Computed values

When Mo2WPd3AlGe2 in Pm, no. 6 is calculated with HSE, the DOS within ~0.2 eV of EF is 0.476 states/eV per atom.

When La4LuZr3Bi2Sb2 in C2, no. 5 is calculated with HSE, the calculated bandgap energy is 0.00 eV.

When Sn3Bi2Se6 in P-31m, no. 162 is calculated with r²SCAN (remark: doubtful: the cell's symmetry or starting geometry may have kept it from a lower structure), the average distance from the Bi site to its 3 nearest neighbors is 2.966 Å.

We ran r²SCAN on LaPdIn in P-6m2, no. 187 and found that its DOS within ~0.2 eV of EF is 0.819 states/eV per atom and its average band velocity magnitude at EF is 4.353 10⁵ m/s.

We ran WC on Mg2V3O8 in C2/m, no. 12 and found that its DOS within ~0.4 eV of EF is 0.274 states/eV per atom, its DOS spin polarization near EF is 52.28 % and its maximum spin magnetic moment on a single atom is 0.757 μB.

When Gd2HgPtAl8Ge4 in C2/m, no. 12 is calculated with GGA-PBEsol, the DOS within ~0.4 eV of EF is 0.638 states/eV per atom, the DOS spin polarization near EF is -62.29 % and the maximum spin magnetic moment on a single atom is 6.946 μB.

We ran HSE06+BSE on Ba2ScBiO6 in Fm-3m, no. 225 and found that its electron–hole binding energy of the lowest direct excitonic state is 0.565 eV and its index of refraction n at a wavelength of 589 nm accounting for electron-hole attraction is 2.232.

When Sr3Sc2TiO9 in P-3m1, no. 164 is calculated with GGA-PBEsol, the atomic volume is 13.0 Å3/atom.

When Ca2SiO4 in P2_1/m, no. 11 is calculated with revTPSS (remark: doubtful), the hole effective mass (harmonic mean over directions) is 2.655 m_e.

When Sc4ZnC2Pb in P-6m2, no. 187 is calculated with PET-OMAD-S (machine-learned potential), the bulk modulus B is 77 GPa.

We ran EAM (force field) on PtCu in Pm-3m, no. 221 and found that its atomic volume is 12.5 Å3/atom.

When NaBrF2 in R-3m (at 10 GPa) is calculated with r²SCAN, the atomic volume is 14.7 Å3/atom.

We ran GGA-PBEsol on PdTi2Te4 in C2/m, no. 12 and found that its E_f is -0.65 eV atom⁻¹.

When PbZnSSe in Cm is calculated with GGA-PBEsol, the calculated direct gap Eg,dir is 1.100 eV.

As measured, WO2 (monoclinic, P21/c) has a formation enthalpy of -2.037 eV/atom (298 K). When rutile WO2 in P42/mnm is calculated with r²SCAN, the E_f is -2.02 eV atom⁻¹.

When Cu2Cr3VS8 in R-3m, no. 166 is calculated with GGA-PBEsol, the net magnetization is 0.64 μ_B/atom.